Computed values

OFR2 run on beta-O3Te, +1% axial strain in the [0001] direction finished: ΔE vs. the undeformed cell = 0.707 meV atom⁻¹, uniaxial stress (tension positive) = 1.911 GPa
HISS+SOC run on BiCa2Cs2Sb [P4mm] finished: calculated bandgap = 1.67 eV
r²SCAN run on BGa3NSb3 [Amm2] finished: ΔEf = 0.07 eV per atom
HSE06 run on Al2BaGe2 [Fmmm] (remark: doubtful: it relaxed to a cell whose proportions differ from the given one's by over 8%) finished: calculated bandgap = 0.00 eV
HSE06 run on BClLa2 [R-3m] finished: calculated bandgap = 0.00 eV
HSE06 run on ordered Ba0.5Ca0.5WO4 [I-4m2], in the BaSrW2O8 lattice finished: softest optical mode frequency at q = 0 (negative if unstable) = -58.07 cm⁻¹
PBEsol run on A15 GeV3 [Pm-3n], -1.5% axial strain in the [001] direction finished: density of states within about 0.2 eV of the Fermi energy = 1.464 states/eV per atom, ΔE vs. the undeformed cell = 0.052 meV atom⁻¹, uniaxial stress (tension positive) = -2.088 GPa
MACE-MPA-0 (machine-learned potential) run on ordered Mg0.25Zn0.75S0.5Se0.5 [R3m], -0.5% axial strain in the [0001] direction finished: ΔE vs. the undeformed cell = 0.167 meV atom⁻¹, uniaxial stress (tension positive) = -0.469 GPa